First-principles data

capture of a free electron by vapor-phase Ge(NH2)2 with dissociation to Ge(NH2)⁻ + NH2
functional: r²SCAN-D4//ωB97X-D3(BJ)
remark: not checked against measurements
thermodynamic threshold (T = 0 K): 3.10 eV

gas-phase dissociative electron attachment e⁻ + TiCpF3 → TiF3⁻ + Cp
functional: r²SCAN-D4//ωB97X-D3(BJ)
remark: not checked against measurements
thermodynamic threshold (T = 0 K): 2.41 eV

gas-phase ion-pair formation e⁻ + C5F10O → i-C3F7⁻ + CF3CO⁺ + e⁻, parent molecule: perfluoro(3-methyl-2-butanone)
functional: ωB97M-V//ωB97X-D3(BJ)
remark: not checked against measurements
thermodynamic threshold (T = 0 K): 9.27 eV

gas-phase dissociative ionization e⁻ + BH(NHMe)2 → B(NHMe)2⁺ + H + 2 e⁻
functional: CCSD(T)//ωB97X-D3(BJ)
remark: not checked against measurements
thermodynamic threshold (T = 0 K): 9.96 eV

dipolar dissociation (DD) channel e⁻ + BCl2(OH) → [OH]⁻ + [BCl2]⁺ + e⁻ (gas phase)
functional: r²SCAN-D4//ωB97X-D3(BJ)
remark: not checked against measurements
thermodynamic threshold (T = 0 K): 11.90 eV

reaction CHCl2I(g) + e⁻ → CHClI(g) + Cl⁻(g)
functional: B2GP-PLYP-D3(BJ)//ωB97X-D3(BJ)
remark: not checked against measurements
thermodynamic threshold (T = 0 K): -0.45 eV

Br-atom loss on electron ionization of gaseous GaCl2Br (products: GaCl2⁺ + Br + 2 e⁻)
functional: B2GP-PLYP-D3(BJ)//ωB97X-D3(BJ)
remark: not checked against measurements
thermodynamic threshold (T = 0 K): 11.66 eV

electron-induced ion-pair dissociation of gaseous BH2(AsH3) into AsH3⁺ and BH2⁻
functional: CCSD(T)//ωB97X-D3(BJ)
remark: not checked against measurements; a ground state's spin is unsure; the neutral has a lower form
thermodynamic threshold (T = 0 K): 10.47 eV

the gas-phase dissociative electron attachment e⁻ + Mo(allyl) → Mo + allyl⁻
functional: ωB97M-V//ωB97X-D3(BJ)
remark: not checked against measurements
thermodynamic threshold (T = 0 K): 1.28 eV

gas-phase ion-pair formation e⁻ + BH3(thf) → BH2(thf)⁺ + H⁻ + e⁻, thf: tetrahydrofuran
functional: CCSD(T)//ωB97X-D3(BJ)
remark: not checked against measurements
thermodynamic threshold (T = 0 K): 8.26 eV

AlI + O⁺ + 2e⁻ channel in the electron ionization of gas-phase AlOI
functional: ωB97M-V//ωB97X-D3(BJ)
remark: not checked against measurements
thermodynamic threshold (T = 0 K): 18.07 eV

H-atom loss on electron ionization of gaseous ZnH2 (products: ZnH⁺ + H + 2 e⁻)
functional: PBE0-D3(BJ)//ωB97X-D3(BJ)
remark: not checked against measurements
thermodynamic threshold (T = 0 K): 11.13 eV

gas-phase dissociative ionization e⁻ + InMe2(dmae) → InMe2 + dmae⁺ (rearranged) + 2 e⁻, dmae: 2-dimethylaminoethoxo
functional: PBE0-D3(BJ)//ωB97X-D3(BJ)
remark: not checked against measurements
thermodynamic threshold (T = 0 K): 8.82 eV

the gas-phase dissociative electron attachment e⁻ + FeO(OH)2 → FeO(OH)⁻ + OH
functional: B2GP-PLYP-D3(BJ)//ωB97X-D3(BJ)
remark: not checked against measurements; the double hybrid and the other functionals disagree; spin-contaminated
thermodynamic threshold (T = 0 K): -0.13 eV

the gas-phase dissociative ionization e⁻ + Sb(OH)3 → Sb(OH)2 + OH⁺ + 2 e⁻
functional: ωB97M-V//ωB97X-D3(BJ)
remark: not checked against measurements
thermodynamic threshold (T = 0 K): 16.79 eV

InCl3-loss channel in gas-phase electron ionization of (InCl3)2 yielding InCl3⁺ and 2 electrons
functional: B2GP-PLYP-D3(BJ)//ωB97X-D3(BJ)
remark: not checked against measurements
thermodynamic threshold (T = 0 K): 12.42 eV

capture of a free electron by vapor-phase Ta(SH)2 with dissociation to Ta(SH)⁻ + SH
functional: B2GP-PLYP-D3(BJ)//ωB97X-D3(BJ)
remark: not checked against measurements; a ground state's spin is unsure; spin-contaminated
thermodynamic threshold (T = 0 K): 3.14 eV

gas-phase dissociative ionization e⁻ + Mo(NtBu)Cl → Mo(NtBu)⁺ + Cl + 2 e⁻
functional: B2GP-PLYP-D3(BJ)//ωB97X-D3(BJ)
remark: not checked against measurements; spin-contaminated
thermodynamic threshold (T = 0 K): 11.06 eV

gas-phase dissociative electron attachment e⁻ + Hf(NMe2)2(NEtMe) → Hf(NMe2)(NEtMe)⁻ + NMe2
functional: B2GP-PLYP-D3(BJ)//ωB97X-D3(BJ)
remark: not checked against measurements
thermodynamic threshold (T = 0 K): 3.88 eV

electron-induced fragmentation of a free SiH(OSiH3) molecule into SiH + SiH3O⁺ + 2e⁻ with the ion in a rearranged structure
functional: ωB97M-V//ωB97X-D3(BJ)
remark: not checked against measurements
thermodynamic threshold (T = 0 K): 11.45 eV

the gas-phase dissociative ionization e⁻ + Zn(OH)(hfac) → Zn(OH)⁺ + hfac + 2 e⁻, hfac: hexafluoroacetylacetonato
functional: r²SCAN-D4//ωB97X-D3(BJ)
remark: not checked against measurements
thermodynamic threshold (T = 0 K): 13.06 eV

ZnF + Cl⁺ + 2e⁻ channel in the electron ionization of gas-phase ZnFCl
functional: B2GP-PLYP-D3(BJ)//ωB97X-D3(BJ)
remark: not checked against measurements
thermodynamic threshold (T = 0 K): 17.18 eV

the gas-phase ion-pair formation e⁻ + SiCl2(NEtMe) → SiCl2⁻ + NEtMe⁺ (rearranged) + e⁻
functional: ωB97M-V//ωB97X-D3(BJ)
remark: not checked against measurements
thermodynamic threshold (T = 0 K): 6.21 eV

gas-phase ion-pair formation e⁻ + HfCl3(SMe) → HfCl2(SMe)⁺ (rearranged) + Cl⁻ + e⁻
functional: CCSD(T)//ωB97X-D3(BJ)
remark: not checked against measurements
thermodynamic threshold (T = 0 K): 8.96 eV

capture of a free electron by vapor-phase MoH(CO)4 with dissociation to MoH(CO)3⁻ + CO
functional: PBE0-D3(BJ)//ωB97X-D3(BJ)
remark: not checked against measurements
thermodynamic threshold (T = 0 K): -1.29 eV

gas-phase dissociative electron attachment e⁻ + SiMe(OH)2 → Si(OH)2 + CH3⁻
functional: PBE0-D3(BJ)//ωB97X-D3(BJ)
remark: not checked against measurements
thermodynamic threshold (T = 0 K): 1.93 eV

capture of a free electron by vapor-phase RuCl2(NH2) with dissociation to RuCl2⁻ + NH2
functional: CCSD(T)//ωB97X-D3(BJ)
remark: not checked against measurements
thermodynamic threshold (T = 0 K): -0.45 eV

reaction SbFCl2(g) + e⁻ → SbCl2(g) + F⁻(g)
functional: CCSD(T)//ωB97X-D3(BJ)
remark: not checked against measurements
thermodynamic threshold (T = 0 K): 1.35 eV

gas-phase dissociative ionization e⁻ + MoCp(OH) → Mo(OH)⁺ + Cp + 2 e⁻
functional: CCSD(T)//ωB97X-D3(BJ)
remark: not checked against measurements; some of this molecule's thresholds have a large triples correction
thermodynamic threshold (T = 0 K): 11.84 eV

the gas-phase dissociative electron attachment e⁻ + MoO2ClBr → MoO2Br + Cl⁻
functional: ωB97M-V//ωB97X-D3(BJ)
remark: not checked against measurements
thermodynamic threshold (T = 0 K): 0.52 eV

gas-phase dissociative ionization e⁻ + WCl5(OEt) → WCl4(OEt)⁺ + Cl + 2 e⁻
functional: r²SCAN-D4//ωB97X-D3(BJ)
remark: not checked against measurements
thermodynamic threshold (T = 0 K): 10.28 eV

the gas-phase dissociative electron attachment e⁻ + C2H3 → CH2C⁻ + H, parent molecule: vinyl radical
functional: ωB97M-V//ωB97X-D3(BJ)
remark: not checked against measurements
thermodynamic threshold (T = 0 K): 2.82 eV